DFT results

With the RPA on formation and cohesion (on r²SCAN's orbitals), we obtain for Mg3MoO6 (No. 146) a cohesive energy by the RPA of 5.12 eV per atom and a formation energy by the RPA of -2.61 eV per atom.
With r²SCAN+U, we obtain for FeOsO4 (No. 30) a density of 8.18 g/cm³ and an energy above competing phases of 10 meV/atom.
Calculations on vaterite LuBO3 (C2/c) with HSE yield a theoretical band gap of 7.38 eV.
With r²SCAN+U, we obtain for Ti2NbO5 (No. 7) a largest atomic moment of 0.65 μB, a magnetisation of 0.00 T and a lead of parallel spins over the best other order of -5 meV per magnetic atom.
With r²SCAN, we obtain for Li2NbO3 (No. 71) a shear modulus of 101 GPa and a Young's modulus of 247 GPa.
With r²SCAN, we obtain for Mn2Co3Al (No. 194) a density of 6.82 g/cm³, an energy above competing phases of 95 meV/atom, a cohesive energy of 4.25 eV/atom and a states at Fermi level of 0.40 per eV per atom.
Calculations on Cu2Ti2O5 (No. 8) with r²SCAN yield a density of 4.45 g/cm³, an energy above competing phases of 94 meV/atom and a cohesive energy of 5.78 eV/atom.
With r²SCAN+rVV10, we obtain for Zn2SnAs2Te (No. 156) a bulk modulus of 58 GPa.
With r²SCAN+rVV10, we obtain for BiCu4O3 (No. 2) (spin polarization neglected) a formation energy of -0.65 eV per atom.
With r²SCAN, we obtain for the (110) face of CoZn (No. 123) a work function of 4.17 eV.
Calculations on AuSn2SiAs3 (No. 8) with r²SCAN+rVV10 yield a formation energy of -0.02 eV per atom.
Calculations on LiLu(NO3)3Cl (No. 1) with HSE yield a magnetic moment of 0.00 μB per atom.
With r²SCAN+rVV10, we obtain for Cu2CoSe3 (No. 139) a largest atomic moment of 1.64 μB, a magnetisation of 0.19 T, a size of the spin polarisation at Fermi level of 3 % and a lead of parallel spins over the best other order of 7 meV per magnetic atom.
With GGA-PBEsol, we obtain for MnFeN2 (No. 122) a shear modulus of 52 GPa and a Young's modulus of 146 GPa.
Calculations on Ti3MoN5 (C2/m) with r²SCAN yield a theoretical band gap of 0.00 eV.
With r²SCAN, we obtain for the (21-34) face of NaTi(CN2)2 (No. 166) a surface energy of 0.48 J/m².
With r²SCAN, we obtain for Ba3HfO5 (P4/mmm) a density of 6.88 g/cm³, an energy above competing phases of 25 meV/atom and a cohesive energy of 6.21 eV/atom.
With r²SCAN+U+rVV10, we obtain for MnInO(AsO4) (No. 15) a largest atomic moment of 4.12 μB, a magnetisation of 0.00 T and a lead of parallel spins over the best other order of -4 meV per magnetic atom.
With r²SCAN+rVV10, we obtain for AcPtPO (No. 139) (spin polarization neglected) a volume of 18.6 Å³ per atom.
With r²SCAN+DMFT at 600 K with a fixed double counting, we obtain for spinel CuV2S4 (double counting: fixed, bands: r2scan, kelvin: 600) a magnetic ions' share of the states at the poorer edge of the gap by DMFT, taken as 0 if there is no gap or a wide band sets it of 0.00 %.
With r²SCAN, we obtain for PbZrF8 (No. 119) a bulk modulus of 75 GPa.
Calculations on La2ScN3 (C2/m) with r²SCAN yield a density of 6.20 g/cm³, an energy above competing phases of 73 meV/atom and a cohesive energy of 6.05 eV/atom.
Calculations on Ca2TiReO6 (No. 14) with HSE yield a theoretical band gap of 1.45 eV.
With r²SCAN, we obtain for Zr3O (P6222) a shear modulus of 66 GPa and a Young's modulus of 170 GPa.